According to DFT (r2SCAN), Zr4N3(100) (I4/mmm) (outermost layer Zr4N3, subsurface Zr4N3) has a Zr surface-atom displacement along the outward normal, referenced to the slab center of -0.10 Å and a N surface-atom displacement along the outward normal, referenced to the slab center of 0.08 Å.
At the r2SCAN+rVV10 level, C17H9Cl2NO3Pb(11-1) (P-1) (outermost layer H (out of C2HCl), subsurface C, 2 H, 2 C, 2 C, OH, C2Cl (out of C2HCl) and Cl) shows a H surface-atom displacement along the outward normal, referenced to the slab center of 0.28 Å.
According to DFT (r2SCAN), Sc5SiS5(001) (C2/m) (outermost layer a half layer of S, subsurface ScS) has a S surface-atom displacement along the outward normal, referenced to the slab center of -0.03 Å.
At the DFT (r2SCAN) level, ZrIn2(116) (I41/amd) (outermost layer ZrIn2, subsurface ZrIn2) shows a Zr surface-atom displacement along the outward normal, referenced to the slab center of -0.18 Å.
At the r2SCAN+rVV10 level, WS2(0001) (P-6m2) (outermost layer S, subsurface W) shows a S surface-atom displacement along the outward normal, referenced to the slab center of 0.00 Å.
According to DFT (r2SCAN), NiSi3P3(001) (P21) (outermost layer P, subsurface SiP) has a P surface-atom displacement along the outward normal, referenced to the slab center of 0.06 Å.
At the r2SCAN+rVV10 level, Al2GeTe(110) (I-42d) (outermost layer Al, subsurface GeTe) shows an Al surface-atom displacement along the outward normal, referenced to the slab center of -0.62 Å.
At the DFT (r2SCAN) level, TiCoB3(001) (Cmcm) (outermost layer TiCoB3, subsurface TiCoB3) shows a Ti surface-atom displacement along the outward normal, referenced to the slab center of 0.02 Å and a Co surface-atom displacement along the outward normal, referenced to the slab center of -0.29 Å.
According to DFT (r2SCAN), the (010) surface of Li2Ti6O13 (C2/m) (ending in Li2Ti6O13 over Li2Ti6O13) has a Li surface-atom displacement along the outward normal, referenced to the slab center of 0.47 Å and a Ti surface-atom displacement along the outward normal, referenced to the slab center of -0.09 Å.
According to DFT (r2SCAN), the (010) surface of Ti4InN (Cmcm) (ending in 2 Ti over TiInN) has a Ti surface-atom displacement along the outward normal, referenced to the slab center of -0.03 Å.
At the DFT (r2SCAN) level, ErAuAl(101) (Pnma) (outermost layer ErAu, subsurface Er) shows an Au surface-atom displacement along the outward normal, referenced to the slab center of -0.32 Å and an Er surface-atom displacement along the outward normal, referenced to the slab center of -0.14 Å.
At the DFT (r2SCAN) level, HfZrO4(110) (I41md) (outermost layer 2 O, subsurface HfZr) shows an O surface-atom displacement along the outward normal, referenced to the slab center of 0.03 Å.
According to DFT (r2SCAN), the (112) surface of β-SrSi2 (I41/amd) (ending in Si over Sr) has a Si surface-atom displacement along the outward normal, referenced to the slab center of -0.06 Å.
At the r2SCAN+rVV10 level, SnGe4Te5(010) (Immm) (outermost layer SnGe4Te5, subsurface SnGe4Te5) shows a Sn surface-atom displacement along the outward normal, referenced to the slab center of -0.06 Å and a Ge surface-atom displacement along the outward normal, referenced to the slab center of -0.26 Å.
According to DFT (r2SCAN), NbPtB(100) (Cmcm) (outermost layer NbPtB, subsurface NbPtB) has a Nb surface-atom displacement along the outward normal, referenced to the slab center of -0.19 Å, a Pt surface-atom displacement along the outward normal, referenced to the slab center of 0.01 Å and a B surface-atom displacement along the outward normal, referenced to the slab center of -0.16 Å.
At the DFT (r2SCAN) level, LaPtSi2(110) (Cmcm) (outermost layer La, subsurface Si) shows a La surface-atom displacement along the outward normal, referenced to the slab center of -0.19 Å.
According to DFT (r2SCAN), Sr5AgGa2(001) (I4/mcm) (outermost layer a half layer of Ag, subsurface 2 Sr) has an Ag surface-atom displacement along the outward normal, referenced to the slab center of -0.92 Å.
At the DFT (r2SCAN) level, the (10-10) surface of Sc3IrGa5 (P-62m) (ending in Sc over Ga) shows a Sc surface-atom displacement along the outward normal, referenced to the slab center of -0.15 Å.
At the r2SCAN+rVV10 level, SnS(150) (Cmc21) (outermost layer Sn, subsurface S and Sn) shows a Sn surface-atom displacement along the outward normal, referenced to the slab center of -0.30 Å.
According to DFT (r2SCAN), the (001) surface of Zr2CoP (P21/m) (ending in Zr over P) has a Zr surface-atom displacement along the outward normal, referenced to the slab center of -0.31 Å.
According to DFT (r2SCAN), the (112) surface of Sr5Si3 (I4/mcm) (ending in half a plane of Sr over Sr) has a Sr surface-atom displacement along the outward normal, referenced to the slab center of -0.33 Å.
At the DFT (r2SCAN) level, Ba3AlO5(001) (I4/mcm) (outermost layer a half layer of Ba2O, subsurface 2 O) shows a Ba surface-atom displacement along the outward normal, referenced to the slab center of -0.19 Å and an O surface-atom displacement along the outward normal, referenced to the slab center of -0.27 Å.
According to r2SCAN+rVV10, the (10-12) surface of LaPdSb (P63/mmc) (ending in PdSb over 2 La) has a Pd surface-atom displacement along the outward normal, referenced to the slab center of -0.94 Å and a Sb surface-atom displacement along the outward normal, referenced to the slab center of -0.02 Å.
At the DFT (r2SCAN) level, PrPt(110) (Cmcm) (outermost layer Pt, subsurface Pr) shows a Pt surface-atom displacement along the outward normal, referenced to the slab center of -0.28 Å.
According to DFT (r2SCAN), AgCu2O2(SO4)2(10-1) (C2/m) (outermost layer a half layer of Ag, subsurface O) has an Ag surface-atom displacement along the outward normal, referenced to the slab center of -2.28 Å.
According to DFT (r2SCAN), Sc6AsS4(001) (Cmcm) (outermost layer a half layer of ScAs, subsurface Sc) has a Sc surface-atom displacement along the outward normal, referenced to the slab center of -0.03 Å and an As surface-atom displacement along the outward normal, referenced to the slab center of -0.40 Å.
At the DFT (r2SCAN) level, Re3S4Br(010) (P21/c) (outermost layer S, subsurface S and ReBr) shows a S surface-atom displacement along the outward normal, referenced to the slab center of 0.02 Å.
According to DFT (r2SCAN), Hf2In(103) (I4/mmm) (outermost layer Hf2In, subsurface Hf2In) has a Hf surface-atom displacement along the outward normal, referenced to the slab center of -0.09 Å and an In surface-atom displacement along the outward normal, referenced to the slab center of 0.16 Å.
At the r2SCAN+rVV10 level, AsSe2(110) (C2/m) (outermost layer As, subsurface AsSe) shows an As surface-atom displacement along the outward normal, referenced to the slab center of -0.33 Å.
According to DFT (r2SCAN), the (10-10) surface of HfFeGe (P-62m) (ending in Hf over Ge) has a Hf surface-atom displacement along the outward normal, referenced to the slab center of -0.18 Å.
According to DFT (r2SCAN), the (100) surface of Fe8Pt (I4/mmm) (ending in 3 Fe over Fe2Pt) has a Fe surface-atom displacement along the outward normal, referenced to the slab center of -0.04 Å.
At the DFT (r2SCAN) level, BaPdSi2(010) (Pmmn) (outermost layer Si, subsurface BaPd) shows a Si surface-atom displacement along the outward normal, referenced to the slab center of -0.30 Å.